Simulation summary

With DFT-r2SCAN, we obtain for P-for-Al substitution at the Σ5 (210)[001] symmetric tilt grain boundary in NiAl of CsCl type (Al substitutional site, 1.9 Å off the boundary plane, 1 solute/0.73 nm²) (remark: not checked against measurements) a segregation energy relative to a substitutional site in bulk NiAl (negative = favorable segregation) of -0.35 eV.